Computed values

Formula & Space group & Theory & Result \\
\hline
NiVAs$_{2}$ & Pnma & r²SCAN & shortest Ni–As distance 2.35 Å; shortest V–As distance 2.50 Å \\
FeCa$_{2}$N$_{2}$ & C2/m & r²SCAN & shortest Fe–N distance 1.87 Å; shortest Ca–N distance 2.32 Å \\
Cu$_{2}$Fr$_{3}$Br$_{7}$ & I4/mmm & r2SCAN+rVV10 & shortest Cu–Br distance 2.52 Å; shortest Fr–Br distance 3.65 Å \\
CoMnP$_{2}$ & P2$_{1}$/m & r²SCAN & shortest Mn–P distance 2.22 Å; shortest Co–P distance 2.23 Å \\
RuZr$_{3}$Sc$_{3}$Te$_{2}$ & P$\bar{6}$2m & r²SCAN & shortest Sc–Ru distance 2.62 Å; shortest Zr–Te distance 3.00 Å \\
Pt$_{5}$RhNi$_{4}$ & P4/mmm & r²SCAN & shortest Ni–Pt distance 2.62 Å; d$_{NN}$(Rh–Rh) 2.71 Å \\
C$_{4}$H$_{8}$GeO$_{8}$ & P2$_{1}$/c & r2SCAN+rVV10 & shortest H–O distance 1.01 Å; shortest H–C distance 1.09 Å; shortest C–O distance 1.23 Å; shortest Ge–O distance 1.84 Å \\
Sc3SnB & Pm-3m & r²SCAN & shortest Sc–B distance 2.32 Å; shortest Sc–Sn distance 3.29 Å \\